Computed values

- (010) Y2ScGaN4 surface (space group C2/m, No. 12), 8.1 Å thick layer: PBEsol specific surface energy 2.3 J m⁻²